Calculated properties

Formula & Theory & Remark & log10 k_fwd (s⁻¹) at 200 °C & log10 k_fwd (s⁻¹) at 300 °C & log10 k_fwd (s⁻¹) at 400 °C & log10(k_rev/s⁻¹) at 300 °C, per site at unit coverages & log10 γ at 300 °C, γ = reaction probability per gas-surface collision \\
\hline
splitting of chemisorbed CH2NH into adsorbed CH2N and a hydrogen adatom on Al-terminated Al3Ta(110) & harmonic transition-state theory on rev-vdW-DF2 & this method missed its lab check on barriers & 1.5 & 3.6 & 5.1 & 3.7 & -1.0 \\